{"compound": "amorphous Ga-Zn oxide (Ga:Zn = 2:1)", "system": "Ga atom (bonded to 4 O; 3.70 Å from the defect) at an O vacancy (charge +2; the missing O was bonded to 2 Ga and 2 Zn; nearest metals Ga at 2.1 Å, Ga at 2.3 Å, Zn at 2.4 Å, Zn at 2.7 Å and Ga at 3.6 Å)", "method": "HSE06 on r2SCAN geometries", "remark": "such values missed their lab check; a learned potential made the glass", "nuclear quadrupole coupling constant C_Q of ⁷¹Ga [MHz]": -14.9}